When ordered Ga₀.₅Al₀.₅As (P3m1, trigonal) (P3m1 order with 50% unlike pairs) is calculated with DFT-PBEsol, the energy relative to the P3m1 order with 33% unlike pairs is 0.633 meV/atom.
We ran DFT-PBEsol on CuPt-ordered Ga2PAs (R3m) (remark: doubtful: it includes the strain energy of another functional's geometry) and found that its energy relative to the P3m1 order with 33% unlike pairs is -0.084 meV/atom.
We ran DFT-PBEsol on ordered Sn₀.₂₅Si₀.₂₅Ge₀.₅ (R3m, rhombohedral) and found that its energy relative to the P3m1 order with 33% unlike pairs is 0.316 meV/atom.
When Cd3SeTe2 (P63mc) is calculated with DFT (r2SCAN) (remark: doubtful: it includes the strain energy of another functional's geometry), the energy relative to the P3m1 order with 33% unlike pairs is 0.008 meV/atom.